| formula | space group | system | theory | remark | enthalpy of formation [eV/atom] |
|---|---|---|---|---|---|
| TiFe₂Ga | P4/mmm | - | DFT (r2SCAN) | doubtful: it relaxed to a cell whose proportions differ from the given one's by over 8% | -0.17 |
| CuAl2-type dichromium boride | - | - | DFT-LDA | doubtful: it includes the strain energy of another functional's geometry | -0.38 |
| CaMgLa2Ga8 | P-4m2 | 1 + 1 superlattice | r2SCAN+SOC | - | -0.43 |
| K2AlRhSeS3 | Cm | 2 + 2 superlattice | r2SCAN+rVV10 | doubtful: it includes the strain energy of another functional's geometry | -1.17 |
| ZrVPt₄Ga₂ | P-3m1 | SL with (m, n) = (2, 2) | WC | doubtful: it includes the strain energy of another functional's geometry | -0.72 |
| RbKO2 | Aem2 | 1 + 1 superlattice | SevenNet-0 (machine-learned potential) | - | -1.05 |
| VMoGe4 | Cmmm | 1 + 1 superlattice | DFT (PBEsol) | - | -0.23 |
| MnFeCo₂Si₂ | P2₁/c | SL with (m, n) = (2, 2) | hybrid DFT (HSE06) | doubtful: the cell isn't fully relaxed | -0.29 |
| Ag₂AsPSe₂ | P2₁/m | SL with (m, n) = (1, 1) | DFT (r2SCAN) | - | -0.08 |
| Ca3MgC | Pm-3m | - | PET-MAD-S 1.6 (machine-learned potential) | - | 0.12 |
| ordered Ta₀.₅Nb₀.₅Te₂ | P3m1 | SL with (m, n) = (4, 4) | rVV10 | - | -0.31 |
| ordered HfV₂As₀.₅P₀.₅ | Amm2 | SL with (m, n) = (1, 1) | r2SCAN-L | doubtful: it includes the strain energy of another functional's geometry | -0.64 |
| D019 WIr3 | P63/mmc | - | rSCAN | doubtful: it includes the strain energy of another functional's geometry | -0.36 |
| Bi₂TaVO₈ | I-4m2 | SL with (m, n) = (1, 1) | DFT-LDA | doubtful: it includes the strain energy of another functional's geometry | -2.33 |
| NaPoSeS | P2/c | SL with (m, n) = (2, 2) | hybrid DFT (HSE06) | doubtful: it includes the strain energy of another functional's geometry | -0.51 |
| Fe₂In | P-3m1 | - | DFT (r2SCAN) | - | 0.15 |